* CoMn2O4 (I41/amd): a learned potential, on slabs that it relaxed and DFT didn't mean surface energy of the equilibrium shape, from slabs that a learned potential relaxed and DFT didn't 1.37 J/m², share of the equilibrium shape on its main form of face, from slabs that a learned potential relaxed and DFT didn't 49 %, flatness of the equilibrium shape, from slabs that a learned potential relaxed and DFT didn't 1.17, elongation of the equilibrium shape, from slabs that a learned potential relaxed and DFT didn't 1, sphericity of the equilibrium shape, from slabs that a learned potential relaxed and DFT didn't 0.94
* β′-MoO3 (P21/c): a learned potential, on slabs that it relaxed and DFT didn't mean surface energy of the equilibrium shape, from slabs that a learned potential relaxed and DFT didn't 0.51 J/m², share of the equilibrium shape on its main form of face, from slabs that a learned potential relaxed and DFT didn't 30 %, flatness of the equilibrium shape, from slabs that a learned potential relaxed and DFT didn't 1.11, elongation of the equilibrium shape, from slabs that a learned potential relaxed and DFT didn't 1.04, sphericity of the equilibrium shape, from slabs that a learned potential relaxed and DFT didn't 0.85
* Ca2BiO2(AsO4) (Cmc2_1, orthorhombic): a learned potential, on slabs that it relaxed and DFT didn't mean surface energy of the equilibrium shape, from slabs that a learned potential relaxed and DFT didn't 0.85 J/m², share of the equilibrium shape on its main form of face, from slabs that a learned potential relaxed and DFT didn't 26 %, flatness of the equilibrium shape, from slabs that a learned potential relaxed and DFT didn't 1.15, elongation of the equilibrium shape, from slabs that a learned potential relaxed and DFT didn't 1.439, sphericity of the equilibrium shape, from slabs that a learned potential relaxed and DFT didn't 0.90
* Y6SbSe4 (Cmcm): a learned potential, on slabs that it relaxed and DFT didn't mean surface energy of the equilibrium shape, from slabs that a learned potential relaxed and DFT didn't 0.93 J/m², share of the equilibrium shape on its main form of face, from slabs that a learned potential relaxed and DFT didn't 48 %, flatness of the equilibrium shape, from slabs that a learned potential relaxed and DFT didn't 1.018, elongation of the equilibrium shape, from slabs that a learned potential relaxed and DFT didn't 1.13, sphericity of the equilibrium shape, from slabs that a learned potential relaxed and DFT didn't 0.90
* copper(II) titanate (P2_1/c, monoclinic): a learned potential, on slabs that it relaxed and DFT didn't mean surface energy of the equilibrium shape, from slabs that a learned potential relaxed and DFT didn't 1.12 J/m², share of the equilibrium shape on its main form of face, from slabs that a learned potential relaxed and DFT didn't 30 %, flatness of the equilibrium shape, from slabs that a learned potential relaxed and DFT didn't 1.017, elongation of the equilibrium shape, from slabs that a learned potential relaxed and DFT didn't 1.13, sphericity of the equilibrium shape, from slabs that a learned potential relaxed and DFT didn't 0.94
* titanium(III) phosphide (P6_3/mmc, hexagonal): a learned potential, on slabs that it relaxed and DFT didn't mean surface energy of the equilibrium shape, from slabs that a learned potential relaxed and DFT didn't 1.80 J/m², share of the equilibrium shape on its main form of face, from slabs that a learned potential relaxed and DFT didn't 53.6 %, flatness of the equilibrium shape, from slabs that a learned potential relaxed and DFT didn't 1, elongation of the equilibrium shape, from slabs that a learned potential relaxed and DFT didn't 1.17, sphericity of the equilibrium shape, from slabs that a learned potential relaxed and DFT didn't 0.93
* Zr3GeO8 (I-42m, tetragonal), face: (0 0 1): a learned potential, on slabs that it relaxed and DFT didn't mean surface energy of the equilibrium shape, from slabs that a learned potential relaxed and DFT didn't 1.77 J/m², share of the equilibrium shape on its main form of face, from slabs that a learned potential relaxed and DFT didn't 39 %, flatness of the equilibrium shape, from slabs that a learned potential relaxed and DFT didn't 1.1, elongation of the equilibrium shape, from slabs that a learned potential relaxed and DFT didn't 1, sphericity of the equilibrium shape, from slabs that a learned potential relaxed and DFT didn't 0.96, share of the equilibrium shape on {001}, from slabs that a learned potential relaxed and DFT didn't 10 %
* double perovskite LiBa2ReO6: a learned potential, on slabs that it relaxed and DFT didn't mean surface energy of the equilibrium shape, from slabs that a learned potential relaxed and DFT didn't 0.81 J/m², share of the equilibrium shape on its main form of face, from slabs that a learned potential relaxed and DFT didn't 50 %, flatness of the equilibrium shape, from slabs that a learned potential relaxed and DFT didn't 1, elongation of the equilibrium shape, from slabs that a learned potential relaxed and DFT didn't 1, sphericity of the equilibrium shape, from slabs that a learned potential relaxed and DFT didn't 0.92
* lanthanum stannate (C2/m, monoclinic): a learned potential, on slabs that it relaxed and DFT didn't mean surface energy of the equilibrium shape, from slabs that a learned potential relaxed and DFT didn't 1.11 J/m², share of the equilibrium shape on its main form of face, from slabs that a learned potential relaxed and DFT didn't 23 %, flatness of the equilibrium shape, from slabs that a learned potential relaxed and DFT didn't 1.08, elongation of the equilibrium shape, from slabs that a learned potential relaxed and DFT didn't 1.04, sphericity of the equilibrium shape, from slabs that a learned potential relaxed and DFT didn't 0.95
* Zr2IrAl3 (P6_3/mmc, hexagonal): a learned potential, on slabs that it relaxed and DFT didn't mean surface energy of the equilibrium shape, from slabs that a learned potential relaxed and DFT didn't 2.126 J/m², share of the equilibrium shape on its main form of face, from slabs that a learned potential relaxed and DFT didn't 24 %, flatness of the equilibrium shape, from slabs that a learned potential relaxed and DFT didn't 1, elongation of the equilibrium shape, from slabs that a learned potential relaxed and DFT didn't 1.14, sphericity of the equilibrium shape, from slabs that a learned potential relaxed and DFT didn't 0.97
* Zn3Al2Se6 (C2, monoclinic): a learned potential, on slabs that it relaxed and DFT didn't mean surface energy of the equilibrium shape, from slabs that a learned potential relaxed and DFT didn't 0.69 J/m², share of the equilibrium shape on its main form of face, from slabs that a learned potential relaxed and DFT didn't 20 %, flatness of the equilibrium shape, from slabs that a learned potential relaxed and DFT didn't 1.28, elongation of the equilibrium shape, from slabs that a learned potential relaxed and DFT didn't 1.03, sphericity of the equilibrium shape, from slabs that a learned potential relaxed and DFT didn't 0.937
* Sr4In2N (I4_1/amd, tetragonal): a learned potential, on slabs that it relaxed and DFT didn't mean surface energy of the equilibrium shape, from slabs that a learned potential relaxed and DFT didn't 0.71 J/m², share of the equilibrium shape on its main form of face, from slabs that a learned potential relaxed and DFT didn't 28 %, flatness of the equilibrium shape, from slabs that a learned potential relaxed and DFT didn't 1, elongation of the equilibrium shape, from slabs that a learned potential relaxed and DFT didn't 1.12, sphericity of the equilibrium shape, from slabs that a learned potential relaxed and DFT didn't 0.95